Simulation summary

At the r²SCAN ΔSCF on r²SCAN+rVV10 geometries level, a C atom (in a molecule with no bond to the surface; bonded to H, 2 C and Ru; one of 5 alike) of intact adsorbed RuCpEt(CO)2 on amorphous SiO2 bearing 4.1 OH groups per square nanometer (areal coverage of 0.69 per square nanometer) (remark: not checked against measurements; one small patch, and a learned potential made the glass; the surface is metastable, as it has a lower form) shows a core-level C 1s binding-energy shift (relative to C bonded to H, 2 C and Ru in gaseous RuCpEt(CO)2) of -0.47 eV, an initial-state part of the C 1s shift (relative to C bonded to H, 2 C and Ru in gaseous RuCpEt(CO)2) of 0.18 eV and a final-state (screening) part of the C 1s shift (relative to C bonded to H, 2 C and Ru in gaseous RuCpEt(CO)2) of -0.65 eV. At the HSE06 ΔSCF on r²SCAN+rVV10 geometries level, a C atom (in C7H7O; bonded to 3 C) of reacted benzaldehyde (turned into C7H7O (with H from the slab, on Si)) on dimerized Si(100) (2×1) with a monolayer of H, one on each dimer atom (areal coverage of 0.85 per square nanometer) (remark: not checked against measurements; other products may be lower) shows a core-level C 1s binding-energy shift (relative to C bonded to 3 C in gaseous benzaldehyde) of -1.46 eV.